Calculated properties

When Hg3Bi2S2Cl8 (C2/m) is calculated with r2SCAN+D3(BJ), the directionally averaged hole effective mass (harmonic mean) is 1.606 m_e.
We ran DFT-PBEsol on ZnS (P63mc) (+2.25% uniaxial strain along [1-100]) and found that its directionally averaged hole effective mass (harmonic mean) is 0.502 m_e, its E_strained − E_unstrained is 2.745 meV per atom and its stress along the uniaxial loading direction (positive for tension) is 2.243 GPa. Experiment gives unstrained ZnS (phase not stated) a hole mass of 0.59 m_e.
We ran TASK on PoSe2 (R-3m) and found that its directionally averaged hole effective mass (harmonic mean) is 0.299 m_e.
When Cs2AgBiBr6 double perovskite (at 1.5 gigapascals) is calculated with r2SCAN+D3(BJ), the directionally averaged hole effective mass (harmonic mean) is 0.341 m_e.